First-principles data

We ran r²SCAN on an In atom (neighbours O at 2.05, 2.12, 2.22 and 2.34 Å; nearest metal In at 3.24 Å; 3.77 Å from the defect) with the most spin in its sphere at an O vacancy holding one H (charge 0; as H on metal; the missing O was bonded to 3 In and 1 Zn; nearest metals Zn at 2.1 Å, In at 2.1 Å, In at 2.2 Å, In at 2.4 Å and In at 3.4 Å) in a-In-Zn-O (cation ratio In:Zn = 5:1) (remark: not checked against measurements; a learned potential made the glass; it may ionize in a larger cell; this method's Ga and In couplings were 30 to 70% too small in two measured radicals; the isotropic part lacks core polarization; this form is never the stable one in HSE06) and found that its ¹¹⁵In isotropic hyperfine coupling constant is 4160 MHz, its smallest-magnitude eigenvalue of the In-115 hyperfine matrix is 4070 MHz, its ¹¹⁵In A-tensor principal value (middle by absolute value) is 4075 MHz and its A_max(¹¹⁵In) (hyperfine principal value of largest magnitude) is 4335 MHz. We ran r2SCAN+rVV10//rev-vdW-DF2 on the sublimation Zr2(C6H18N4Si)2(NMe2)4(s) → Zr2(C6H18N4Si)2(NMe2)4(g) (C6H18N4Si has SMILES CN(C)[Si]([N-2])(N(C)C)N(C)C) (molecular solid, space group: C2/c, formula units per primitive cell: 2) (remark: the same calculation in rev-vdW-DF2 missed its lab check on differences between like compounds) and found that its sublimation energy at 0 K without ZPE is 183.8 kJ/mol and its Δ_subH at 298 K is 181.4 kJ/mol. We ran PBEsol on Ni substituting for Al at the coincidence interface of NiAl(110) with Ta-terminated WC-type TaN(0001) (one antisite atom per 1.51 nm², matched at 13:20 surface cells, rotated by 16.1°, TaN strained by 1.5% and -0.6%) (remark: not checked against measurements; an idealized interface, with no sites tried inside the TaN) and found that its energy change on moving the solute from a substitutional site in bulk NiAl to the most stable segregation site is -0.86 eV. We ran ωB97X-D3(BJ) on gaseous CoHI(CO)3 and found that its electric dipole magnitude is 3.55 D. We ran RPBE//rev-vdW-DF2 on the reaction MoF6* + H* → MoF5* + HF* on Mo(110) (remark: this method puts whole depositions too far uphill; an adsorbed state has a lower form, perhaps behind a barrier) and found that its Δ_rE for separately adsorbed species is -0.16 eV. We ran PBEsol on rescaled r2SCAN geometries on a free-standing 0.82 nm diameter [110] nanowire of Ir (iridium) in #225 (temperature 300 K, axial current flow, 10 atoms in the 1D unit cell) (remark: not checked against measurements; functionals differ widely on its moments) and found that its ballistic conductance at E − E_F = -0.2 eV is 12.0 G₀, its ballistic conductance at E − E_F = -0.1 eV is 12.6 G₀, its ballistic conductance at E − E_F = +0.1 eV is 11.2 G₀ and its ballistic conductance at E − E_F = +0.2 eV is 10.7 G₀. When an O atom (bonded to 2 Ga and 1 Zn at 1.85 to 2.08 Å) in amorphous In-Ga-Zn-O (In:Ga:Zn = 1:1:2) (quenched sample no. 6, free of defects) is calculated with HSE06 on r2SCAN geometries (remark: such values missed their lab check; a learned potential made the glass), the electric quadrupole coupling constant C_Q of the O-17 nucleus is -4.23 MHz. We ran rev-vdW-DF2//r2SCAN+rVV10 on the reaction O-SiH2(NHtBu)* + NH3 → O-SiH2(NH2)* + tBuNH2 (co-reactant's ligand exchange; following O-H* + SiH2(NHtBu)2 → O-SiH2(NHtBu)* + tBuNH2; the grafted Si is bonded to one O of the surface) on α-cristobalite SiO2(101) with 4.9 single silanols per nm² (1.63 nm² cell) (remark: not checked against measurements) and found that its adsorption energy before reaction (negative if bound) is -0.65 eV, its E(separated products) − E(separated reactants) is 0.43 eV and its energy change from the separated reactants to the separated products, at the energetically preferred site found is 0.14 eV. When (Zn, Nb) co-doped SrTiO3 perovskite (1 Zn and 2 Nb on Ti sites per 4 f.u.) (minimum-energy configuration among those sampled, fully optimized, P1 symmetry, a ≤ b ≤ c in pseudocubic notation) is calculated with r2SCAN+rVV10 (remark: not checked against measurements; the cell is polar, so this may be a frozen ferroelectric's response; omits the quantum motion that keeps real SrTiO3 non-polar; includes local shifts around the defects), the ionic contribution to the polarization based on formal charges is 12.0 μC/cm². We ran r²SCAN on an O atom (bonded to 2 Ga and 1 Zn; 3.29 Å from the defect) at an O vacancy (charge 0; the missing O was bonded to 1 In and 2 Ga; nearest metals Ga at 1.4 Å, Ga at 1.7 Å, In at 2.3 Å, Ga at 3.5 Å and Zn at 3.6 Å) in amorphous In-Ga-Zn oxide (In:Ga:Zn = 2:3:1) (remark: such values missed their lab check; a learned potential made the glass; the sign means little, as η is near 1) and found that its electric quadrupole coupling constant C_Q of the O-17 nucleus is -4.89 MHz and its η_Q is 0.98. When amorphous indium gallium oxide (In:Ga = 1:5 in atomic ratio) with interstitial hydrogen (180-atom supercell, sample 3) is calculated with HISS (remark: a learned potential made the glass; the activation energy is too high, to judge by measurements; the highest saddle's energy is only estimated), the minimax barrier for long-range diffusion starting at the lowest-energy site, charge state +1 is 1.85 eV. When randomly placed N vacancies in Ta2N in P-3m1 (12.1 per 100 lattice sites, or 36% of the N sites) is calculated with r2SCAN on PBEsol geometries (remark: a cell changed shape, which a film might not allow), the approximate relative contribution of tantalum to the PDOS at E_F is 96 % and the approximate relative contribution of nitrogen to the PDOS at E_F is 4 %. We ran r²SCAN on C (carbon) in #227 ((111) biaxial tension, equal in-plane strains, zero out-of-plane normal stress) and found that its E_strain at 0.8% biaxial strain is 2.7 meV per atom, its E_strain at 2% biaxial strain is 17.0 meV per atom, its E_strain at 4% biaxial strain is 65.2 meV per atom, its E_strain at 6% biaxial strain is 139.7 meV per atom, its E_strain at 8% biaxial strain is 236.4 meV per atom and its E_strain at 10% biaxial strain is 351.3 meV per atom. When an O atom (bonded to 3 Hf at 2.01 to 2.27 Å; 1.7 Å from the defect's centre; 3.5 Å into the amorphous HfO2 from the electrode's outer plane) at an O vacancy (2.0 Å into the amorphous HfO2 from the electrode's outer plane) in a stack of amorphous HfO2 between TiN(001) electrodes is calculated with r2SCAN ΔSCF (remark: atoms' shifts narrowly missed their lab check; one small model of the interface; the stack has a lower, rebuilt form; the shift's zero is unsure by a few tenths of an eV), the O 1s XPS peak shift toward higher binding energy relative to the mean line of defect-free a-HfO2 at 3–5.5 Å from the metal is 0.01 eV. When N on Si's site in diamond cubic Si in Fd-3m (neutral, 1 unpaired electron, N relaxed off the site, 1e20 defects/cm³) is calculated with HSE06 (partly with r2SCAN force constants) + T-matrix and Boltzmann transport (remark: the same calculation in r2SCAN missed its lab check; leaves out scattering by the defect's spin or reorientation; from a small supercell, whose images affect the defect strongly), the mean phonon-defect scattering rate at 1 THz (mass perturbation only) is 0.0064 ns⁻¹, the mean phonon-defect scattering rate at 1.5 THz (mass perturbation only) is 0.033 ns⁻¹, the mean phonon-defect scattering rate at 2 THz (mass perturbation only) is 0.11 ns⁻¹, the mean phonon-defect scattering rate at 3 THz (mass perturbation only) is 0.75 ns⁻¹, the mean phonon-defect scattering rate at 4 THz (mass perturbation only) is 4.6 ns⁻¹ and the mean phonon-defect scattering rate at 6 THz (mass perturbation only) is 17 ns⁻¹. When an adlayer of NH on Al-terminated RuAl(100) (1.07 nm² cell) is calculated with rev-vdW-DF2, the Φ(θ = 7.4 nm⁻²) is 3.70 eV, the layer-averaged Bader charge of the adsorbates at a surface density of 7.4 nm⁻² is -1.41 e, the Φ(θ = 9.3 nm⁻²) is 3.59 eV, the layer-averaged Bader charge of the adsorbates at a surface density of 9.3 nm⁻² is -1.41 e, the Φ(θ = 11.2 nm⁻²) is 3.47 eV and the layer-averaged Bader charge of the adsorbates at a surface density of 11.2 nm⁻² is -1.41 e. We ran HISS on interstitial N (N(i)) in GaN (gallium(III) nitride) (μ_tot(q = +1) = 2 μB, μ_tot(q = 0) = 1 μB) (remark: this method missed its lab check) and found that its transition level ε(+/0) measured from the VBM is 2.39 eV and its transition level ε(+/0) measured down from the CBM is 1.67 eV. We ran r2SCAN+rVV10 on BMe3 adsorbed on fluorinated monoclinic HfO2(-111), with 18.3 F per nm² (molecular adsorbate, areal density 0.76 nm⁻²) (remark: the surface is metastable, as it has a lower form) and found that its Bader charge on the adsorbate (net, positive for electron loss) is 0.03 e and its adsorption-induced vacuum level shift is -0.11 eV. When single Ga atom on freestanding 1H-WSe2 monolayer with one Se vacancy in the top Se layer is calculated with RPBE on r2SCAN+rVV10 geometries (remark: not checked against measurements; assumes that the spin changes freely), the through-layer migration barrier for an atom landing on the upper face, relative to its landing site is 4.00 eV and the ΔE‡ for upward passage through the sheet, relative to the landing site on the lower face is 3.64 eV. When the Cr–Ga pair (neutral atoms, isolated) (lowest-lying state found, measured from the free-atom dissociation limit) is calculated with scalar-relativistic Hartree-Fock (remark: not checked against measurements), the energy relative to the separated atoms at R = 2 Å is 2.012 eV, the energy relative to the separated atoms at R = 2.2 Å is 0.770 eV and the energy relative to the separated atoms at R = 2.4 Å is 0.192 eV. We ran rev-vdW-DF2 on SiH2N(C(CH3)(NCH3))(CH3) adsorbed on Cu(111) (remark: this method missed its lab check) and found that its ΔE_form (ref. CH4(g), NH3(g), SiH4(g), H2(g)) is 2.95 eV. We ran r²SCAN on P substituting for Al at the (101)[010] symmetric tilt grain boundary in θ-CuAl2 (one solute atom per 0.92 nm²) (remark: not checked against measurements; a lower structure of the clean boundary exists) and found that its energy change on moving the solute from a substitutional site in bulk CuAl2 to the most stable segregation site is -0.25 eV. We ran HSE06 on r2SCAN geometries on an O atom (neighbours Ga at 1.84 Å (which has 4 O), In at 2.05 Å (3 O), In at 2.19 Å (5 O); 1.9 Å from the defect) at an O vacancy holding one H (charge 0; as H on metal; the missing O was bonded to 3 In and 1 Ga; nearest metals In at 1.6 Å, Ga at 2.2 Å, In at 2.3 Å, In at 3.3 Å and Ga at 3.6 Å) in a-In-Ga-O (cation ratio In:Ga = 1:1) (remark: not checked against measurements; a learned potential made the glass; this form is never the stable one in HSE06) and found that its isotropic hyperfine interaction constant of the ¹⁷O nucleus is -35.5 MHz, its smallest-magnitude principal component of the oxygen-17 hyperfine interaction is -20.8 MHz, its intermediate-magnitude principal value of the ¹⁷O hyperfine tensor is -21.2 MHz and its largest-magnitude principal component of the oxygen-17 hyperfine interaction is -64.4 MHz. We ran r2SCAN+rVV10 on Ba-doped antipolar orthorhombic Pbca HfO2 with 3.12% Ba on the cation sites and 1.56% charge-compensating O vacancies on the O sites (epitaxial constraint: polar phase (111), biaxial strain -2%, orientation of lowest energy for this phase, 1 SQS, Hf31BaO63) and found that its ECN(Ba) is 7.1, its mean interatomic distance from Ba to its bonded neighbors is 2.599 angstrom, its ECN(Hf) is 6.7, its mean interatomic distance from Hf to its bonded neighbors is 2.118 angstrom, its ECN(O) is 3.3 and its mean interatomic distance from O to its bonded neighbors is 2.118 angstrom.